Calculated properties

- bare Ru(0001) surface, tricarbonyl(trimethylenemethane)ruthenium adsorbed on a full inhibitor layer of trichloro(propyl)silane (bound by Si(nPr)Cl3 → SiC3H7Cl* + 2 Cl*; 1.3 per nm²), less one molecule per cell,, surface cell area 1.57 nm², p = 10 Pa: transition-state theory on optB88-vdW//r2SCAN+rVV10 (remark: not checked against measurements; with estimated vibrations) log10 of the equilibrium fractional coverage by the intact molecule, ignoring reactions (250 °C) 0.0
- bare Cu(111) surface, (cyclopentadienyl)tris(dimethylamido)hafnium adsorbed on a full inhibitor layer of hexanethiol (bound by HexSH → C6H13S* + ½ H2; 6.1 per nm²), less one molecule per cell,, surface cell area 1.48 nm², p = 10 Pa: transition-state theory on r2SCAN+rVV10 (remark: not checked against measurements; with estimated vibrations) log10 of the equilibrium fractional coverage by the intact molecule, ignoring reactions (250 °C) -10.3